* Pt5W(010) slab in Cmmm, #65, film thickness 11.7 Å: HSE06 (remark: doubtful: it includes the strain energy of another functional's geometry) surface energy 1.74 J/m2
* PbCd4Te5 in Imm2, (100) surface, 4.6 Å film: r2SCAN surface energy 0.21 J/m2
* GaNi2Y2(100) slab in Immm, #71, film thickness 8.3 Å: r2SCAN-L (remark: doubtful: it includes the strain energy of another functional's geometry) surface energy 1.37 J/m2
* La3Pt4Ge2 in C2/m, (010) surface, 6.5 Å film: HSE06 (remark: doubtful: it includes the strain energy of another functional's geometry) surface energy 1.23 J/m2
* AgCa2N(001) slab in Cmcm, #63, film thickness 9.8 Å: SG4 (remark: doubtful: it includes the strain energy of another functional's geometry) surface energy 0.66 J/m2
* CuAg9(101) slab in P4/mmm, #123, film thickness 11.3 Å: PET-OMAD-S (machine-learned potential) surface energy 1.26 J/m2
* Al2NiPtCo2(110) slab in P4mm, #99, film thickness 3.9 Å: vdW-DF2 (remark: doubtful: it includes the strain energy of another functional's geometry) surface energy 1.40 J/m2
* CaAuIn in Pnma, (100) surface, 3.6 Å film: r2SCAN+D4 surface energy 0.90 J/m2
* Ga2SiSe in I-42d, (110) surface, 4.0 Å film: LDA (remark: doubtful: it includes the strain energy of another functional's geometry) surface energy 0.64 J/m2
* CaYAuSn in F-43m, (110) surface, 5.2 Å film: r2SCAN+SOC (remark: doubtful: it includes the strain energy of another functional's geometry) surface energy 0.67 J/m2
* MgCd2Hg2Te5 in Imm2, (100) surface, 9.2 Å film: HSE06 surface energy 0.20 J/m2
* ZnCd2Mg2S5(100) slab in Imm2, #44, film thickness 4.0 Å: r2SCAN+D3(BJ)-ATM surface energy 0.57 J/m2
* AlInPSb(010) slab in Cc, #9, film thickness 17.0 Å: SCAN (remark: doubtful: it includes the strain energy of another functional's geometry) surface energy 0.66 J/m2
* CuAu2(001) slab in I4/mmm, #139, film thickness 5.7 Å: PBEsol surface energy 1.00 J/m2
* GaCr4(100) slab in I4/m, #87, film thickness 9.5 Å: SevenNet-l3i5 (machine-learned potential) surface energy 3.17 J/m2
* SrH2PbO2Br2(010) slab in Cm, #8, film thickness 4.0 Å: MACE-MPA-0 (machine-learned potential) surface energy 0.28 J/m2